First-principles data

hexagonal O4SiTi (#187)
functional: GGA-PBE
mean high-frequency relative permittivity: 2.594
zero-frequency electronic refractive index (directional average): 1.611
optical anisotropy Δn (ne − no): 0.002

orthorhombic CdSSeZn (#25), (010) plane strained biaxially by +2%, remaining dimensions unchanged
functional: GGA-PBE
remark: doubtful
mean high-frequency relative permittivity: 7.116
zero-frequency electronic refractive index (directional average): 2.668

VCoSi (F-43m), +2% uniaxial strain along [001]
functional: GGA-PBE
remark: doubtful
mean high-frequency relative permittivity: 28.56

TiNiSi (F-43m)
functional: GGA-PBE
remark: doubtful
mean high-frequency relative permittivity: 21.64
zero-frequency electronic refractive index (directional average): 4.652

cubic F2Hg (#225), external pressure of 2.5 GPa
functional: GGA-PBEsol
remark: doubtful
mean high-frequency relative permittivity: 3.891

hexagonal NaRb5Se3 (#189)
functional: GGA-PBEsol
remark: doubtful
mean high-frequency relative permittivity: 4.007
zero-frequency electronic refractive index (directional average): 2.002

ferroelectric LiNbO3
functional: GGA-PBEsol
mean high-frequency relative permittivity: 5.482
experiment: electronic permittivity 4.5 (single crystal, at 1060 nm, square of refractive index at 1.06 um)

delafossite CuO2Rh (#166)
functional: GGA-PBEsol
remark: doubtful
mean high-frequency relative permittivity: 12.01
zero-frequency electronic refractive index (directional average): 3.465

GaAl2PAs2 (I-4m2), +3% biaxial strain in the (001) plane, other dimensions held
functional: GGA-PBE
remark: doubtful
mean high-frequency relative permittivity: 11.05
zero-frequency electronic refractive index (directional average): 3.324

trigonal AlCu2InO4 (#164), lattice parameters set to Cu2GaAlO4 values
functional: GGA-PBEsol
mean high-frequency relative permittivity: 5.849

Cu2InGaO4 (P2/m), on the lattice of Cu2InAlO4
functional: GGA-PBEsol
remark: doubtful
mean high-frequency relative permittivity: 5.721
zero-frequency electronic refractive index (directional average): 2.392

tetragonal Nb2O5 (#139)
functional: GGA-PBEsol
remark: doubtful
mean high-frequency relative permittivity: 4.950
zero-frequency electronic refractive index (directional average): 2.225
experiment: Nb2O5 (B, C2/c): refractive index 2.64 (at 632.8 nm)